When CsNpF6 [R-3] is calculated with r²SCAN shifted to the HSE06 gap, the long-wavelength limit of the optical refractive index n∞ is 1.54, the ion-clamped dielectric constant is 2.36, the index of refraction at 589 nm is 1.55, the double refraction at long wavelengths is 0.022, the Δn at 589 nm is 0.023 and the V-number is 57.
When LaSBr [P21/c] is calculated with r²SCAN+rVV10 shifted to the HSE06 gap, the long-wavelength limit of the optical refractive index n∞ is 2.21, the ion-clamped dielectric constant is 4.87, the index of refraction at 589 nm is 2.30, the double refraction at long wavelengths is 0.095, the Δn at 589 nm is 0.116 and the V-number is 17.
When ordered Hf0.5Zr0.5S2 [C2/m] is calculated with r²SCAN+rVV10 shifted to the HSE06 gap, the long-wavelength limit of the optical refractive index n∞ is 2.78, the ion-clamped dielectric constant is 7.74, the index of refraction at 589 nm is 3.20, the double refraction at long wavelengths is 0.417, the Δn at 589 nm is 0.638 and the direct absorption onset at α = 1 μm⁻¹ is 2.58 eV.
We ran r²SCAN+rVV10 shifted to the HSE06 gap on LiGa(NH2)4 [P21] and found that its long-wavelength limit of the optical refractive index n∞ is 1.62, its ion-clamped dielectric constant is 2.64, its index of refraction at 589 nm is 1.65, its double refraction at long wavelengths is 0.023, its Δn at 589 nm is 0.028 and its V-number is 43.
We ran r²SCAN+rVV10 shifted to the HSE06 gap on C10H9Cl2HgN3 [P-1] and found that its long-wavelength limit of the optical refractive index n∞ is 1.90, its ion-clamped dielectric constant is 3.60, its index of refraction at 589 nm is 1.97, its double refraction at long wavelengths is 0.433, its Δn at 589 nm is 0.519 and its V-number is 15.
We ran r²SCAN+rVV10 shifted to the HSE06 gap on Ca6AsP2Cl3 [C2/m] and found that its long-wavelength limit of the optical refractive index n∞ is 2.31, its ion-clamped dielectric constant is 5.34, its index of refraction at 589 nm is 2.58, its double refraction at long wavelengths is 0.053, its Δn at 589 nm is 0.160 and its direct absorption onset at α = 1 μm⁻¹ is 2.41 eV.
When SrUO2(TeO3)2 [C2/m] is calculated with r²SCAN+rVV10 shifted to the HSE06 gap, the long-wavelength limit of the optical refractive index n∞ is 1.95, the ion-clamped dielectric constant is 3.80, the index of refraction at 589 nm is 1.99, the double refraction at long wavelengths is 0.174, the Δn at 589 nm is 0.180 and the V-number is 32.
We ran r²SCAN+rVV10 shifted to the HSE06 gap on Cs3RbAu2Sb2 [Pm] and found that its long-wavelength limit of the optical refractive index n∞ is 2.67, its ion-clamped dielectric constant is 7.13, its index of refraction at 589 nm is 3.55, its double refraction at long wavelengths is 0.491, its Δn at 589 nm is 1.481 and its direct absorption onset at α = 1 μm⁻¹ is 1.71 eV.
As measured, Mn13Al4Sb2Si2O28 (C2/m) has a refractive index of 1.92 (katoptrite, single crystal, at 589 nm, least principal value). When Mn13Al4Sb2Si2O28 [C2/m] is calculated with r²SCAN+U shifted to the HSE06 gap, the long-wavelength limit of the optical refractive index n∞ is 1.85, the ion-clamped dielectric constant is 3.41, the index of refraction at 589 nm is 1.88, the double refraction at long wavelengths is 0.036, the Δn at 589 nm is 0.035 and the V-number is 34.
When CsBe2MoF8 [R-3] is calculated with r²SCAN+U shifted to the HSE06 gap, the long-wavelength limit of the optical refractive index n∞ is 1.47, the ion-clamped dielectric constant is 2.15, the index of refraction at 589 nm is 1.48, the double refraction at long wavelengths is 0.003, the Δn at 589 nm is 0.003 and the V-number is 74.
We ran r²SCAN shifted to the HSE06 gap on NdAgP4O12 [P21/c] and found that its long-wavelength limit of the optical refractive index n∞ is 1.64, its ion-clamped dielectric constant is 2.69, its index of refraction at 589 nm is 1.65, its double refraction at long wavelengths is 0.035, its Δn at 589 nm is 0.036 and its V-number is 74.
We ran r²SCAN+U shifted to the HSE06 gap on PbFeO(BO3) [Pnma] and found that its long-wavelength limit of the optical refractive index n∞ is 2.10, its ion-clamped dielectric constant is 4.39, its index of refraction at 589 nm is 2.18, its double refraction at long wavelengths is 0.145, its Δn at 589 nm is 0.172 and its V-number is 16.
We ran r²SCAN+rVV10 shifted to the HSE06 gap on RbCu2Sc3Te6 [C2/m] and found that its long-wavelength limit of the optical refractive index n∞ is 3.16, its ion-clamped dielectric constant is 9.97, its index of refraction at 589 nm is 3.85, its double refraction at long wavelengths is 0.164, its Δn at 589 nm is 0.770 and its direct absorption onset at α = 1 μm⁻¹ is 1.14 eV.
We ran r²SCAN shifted to the HSE06 gap on Tb2ZrS5 [Pnma] and found that its long-wavelength limit of the optical refractive index n∞ is 2.81, its ion-clamped dielectric constant is 7.90, its index of refraction at 589 nm is 3.06, its double refraction at long wavelengths is 0.072, its Δn at 589 nm is 0.112 and its direct absorption onset at α = 1 μm⁻¹ is 2.49 eV.
When ZnWF6 [R-3] is calculated with r²SCAN+U shifted to the HSE06 gap, the long-wavelength limit of the optical refractive index n∞ is 1.60, the ion-clamped dielectric constant is 2.55, the index of refraction at 589 nm is 1.62, the double refraction at long wavelengths is 0.011, the Δn at 589 nm is 0.019 and the direct absorption onset at α = 1 μm⁻¹ is 4.82 eV.
We ran r²SCAN+rVV10 shifted to the HSE06 gap on C20H18N4O15P2V4 [P-1] and found that its long-wavelength limit of the optical refractive index n∞ is 1.86, its ion-clamped dielectric constant is 3.45, its index of refraction at 589 nm is 1.93, its double refraction at long wavelengths is 0.257, its Δn at 589 nm is 0.233 and its V-number is 9.1.